Simulation summary

DFT-r2SCAN predicts that a neutral N vacancy (site 4 of 7) in Al₃Ga₂In₂N₇ (space group R3m) (42-atom supercell, referenced to the pure elements) has a formation energy of 1.98 eV.

DFT-r2SCAN predicts that InCuPdHf(110) surface (space group F4̄3m) (d_slab = 13.6 Å) has a DOS near EF (about ±0.2 eV) of 0.514 states/eV per atom.

DFT-PBEsol predicts that the (010) facet of imiterite (HgAg₂S₂) (d_slab = 11.8 Å) has an ionization energy of 5.31 eV.

vdW-DF gives PdCaBa₃ (space group R3̄m) a DOS near EF (about ±0.4 eV) of 0.791 states/eV per atom.

DFT-HSE06 predicts that a substitutional Pd impurity at the Ni site (site 1 of 3) in parkerite-type Bi₂Ni₃Se₂ (sublattice concentration 1/12) has a substitution energy E_sub of -0.31 eV.

r2SCAN+rVV10 predicts that C40 chromium disilicide (space group P6₂22) has a calculated largest Eg near the Fermi energy of 0.575 eV and a calculated energy of the lowest unoccupied state relative to the highest occupied state of 0.575 eV. In experiments on it, the band gap is 0.3 eV (approximate).

TM predicts that a neutral Zn vacancy (next to 8 Sc and 6 Zn) in Sc4Zn3Si (space group R-3m) (32-atom cell, from the pure elements) (remark: doubtful: it includes the strain energy of another functional's geometry) has a formation energy of 2.15 eV.

DFT-r2SCAN gives the (010) surface of SrAgCrTe3 (space group P21/m) (8.4 Å film) an ionization energy of 4.67 eV.